crystal, symmetry, system, functional, remark, surface energy [J/m2]
Mg2Ge, P-62m, "(10-10) surface, 12.3 Å film", HSE12, doubtful: it includes the strain energy of another functional's geometry, 0.90
rhombohedral V3N2(0001), R-3c, film 9.4 angstroms in thickness, LDA, doubtful: it includes the strain energy of another functional's geometry, 3.19
rhombohedral AgCu8(0001), R-3, film 6.3 angstroms in thickness, r2SCAN, -, 1.60
MgLa2Zn, Fm-3m, "(110) surface, 8.0 Å film", PBEsol, -, 0.84